Calculated properties

When an O atom (bonded to 2 In and 1 Ga at 1.81 to 2.11 Å) (the lower in coupling of 2 such) in amorphous In-Ga-Zn oxide (In:Ga:Zn = 1:2:1) (defect-free, quenched sample 2) is calculated with HSE06 on r2SCAN geometries (remark: such values missed their lab check; a learned potential made the glass), the quadrupole coupling C_Q of ¹⁷O is 5.29 MHz. When the reaction Si-C + NH3 → Si-NH2 + H-C of one molecule with one Si-C bond in CH2-bridged OSG (SiCOH) with CH2 at 25% of the bridging sites (modeled as Si32C16O48H32) (at one 1.87 Å bond picked as typical, with the attacked Si bonded to 2 O and 2 C, and the leaving C to 2 H and 2 Si at angles of 109°, 110° and 111° to the bond) is calculated with r2SCAN on r2SCAN+rVV10 geometries (remark: not checked against measurements; the glass is a bond-switching model), the energy of the molecule beside the bond before it reacts (relative to the free gas and the empty glass) is -0.26 eV.